DFT results

α-cristobalite SiO2(101) surface with 4.9 single silanol groups per nm², surface O atom (bonded to Si, and to Hf of the adsorbate; 0.3 Å below the adsorbate-free surface's top heavy atom) beside the adsorbed product of the step O-Hf(OMe)3* + H2S → O-Hf(OMe)2(SH)* + MeOH (earlier: Hf(OMe)4 monomer binds at O-H and loses OMe as MeOH), at a coverage of 0.61/nm² by r²SCAN ΔSCF on r²SCAN+rVV10 geometries (remark: its lab check passed, but had no case like this; the product may have lower forms) → O 1s XPS binding energy referred to the vacuum level of the surface before adsorption and calibrated to a single measured peak 536.82 eV, O 1s relative binding energy (substrate line set to zero) -1.16 eV, O 1s initial-state shift vs. the substrate line -0.56 eV, O 1s XPS shift due to final-state effects, measured from the substrate's own peak -0.60 eV